DFT results

With PBE+D3(BJ), we obtain for a two-dimensional structure of In2SeS (2L, parallel, top-layer Se over bottom-layer S) a binding energy of the two layers of 0.185 J/m².

With revPBE+D3, we obtain for a two-dimensional structure of PbI2 (2L, parallel, top-layer I over bottom-layer Pb) a binding energy of the two layers of 0.200 J/m².

Calculations on a two-dimensional structure of Ge2SbBiSe5 (parallel bilayer, Se-on-Se stacking) with rev-vdW-DF2 yield a binding energy of the two layers of 0.191 J/m².

With LDA, we obtain for a two-dimensional structure of WS2 (parallel bilayer, S-on-S stacking) a binding energy of the two layers of 0.075 J/m².

Calculations on a two-dimensional structure of Bi2Te2S (parallel bilayer, Te-on-Te stacking) with PET-MAD-S 1.6+D3(BJ) (machine-learned potential) yield a binding energy of the two layers of 0.185 J/m².

Calculations on a two-dimensional structure of GeBi2SeTe3 (2L, parallel, top-layer Se over bottom-layer Bi) with LDA (remark: doubtful: it includes the strain energy of another functional's geometry) yield a binding energy of the two layers of 0.194 J/m².

With LDA, we obtain for a sheet of ZrS2 (two layers, turned 180°, S over a deeper S) a binding energy of the two layers of 0.257 J/m².

Calculations on a two-dimensional structure of PtSe2 (bilayer, parallel stacking, Se above subsurface Se) with LDA yield a binding energy of the two layers of 0.333 J/m².

With SevenNet-l3i5+D3(BJ) (machine-learned potential), we obtain for a two-dimensional structure of Sb2SeTe2 (2L, parallel, top-layer Se over bottom-layer Te) a binding energy of the two layers of 0.211 J/m².

Calculations on a sheet of MoTe2 (two layers, parallel, Te over Te) with rev-vdW-DF2 yield a binding energy of the two layers of 0.204 J/m².

Calculations on a two-dimensional structure of GaInSSe (2L, parallel, top-layer Se over bottom-layer In) with r²SCAN+D3(BJ) yield a binding energy of the two layers of 0.254 J/m².

With PBE+D3(BJ), we obtain for a two-dimensional structure of GaInS2 (untwisted bilayer, S facing a hollow of the other layer) a binding energy of the two layers of 0.282 J/m².